## NbTiO₄ (Cmmm, no. 65)
LDA results
electronic density of states near the Fermi level (within about 0.2 eV): 0.594 states/eV per atom

## MoSSe, sheet, +2.4% in-plane biaxial strain
PBEsol results
remark: without LO-TO splitting
ω_max(Γ): 428 cm^-1

## CoPtAl (P3m1, no. 156)
PBEsol results
mass density: 11.92 g/cm^3
mean nearest-neighbor separation: 2.474 Å
a: 2.738 Å
lattice parameter c: 6.031 Å
mean bond length between the Al site and its 12 nearest neighbours: 2.622 Å

## ordered Ge₂.₅Sn₀.₅N₄ (Pm, no. 6)
PET-MAD-S 1.6 (machine-learned potential) results
bulk modulus B: 156 GPa

## Zr3Mo3Bi2 (R32)
SevenNet-0 (machine-learned potential) results
enthalpy of formation: 0.11 eV/atom

## B2 AlPt (Pm-3m)
PBE results
V/N: 14.7 Å³ per atom

## ZnSiO₃ (R32, no. 155), +3.6% strain along [0001], no Poisson relaxation
HSE06@PBE results
computed Eg (direct): 4.919 eV

## Lu₂Y (R3̄m, no. 166)
PET-MAD-S 1.6 (machine-learned potential) results
V/N: 29.9 Å³ per atom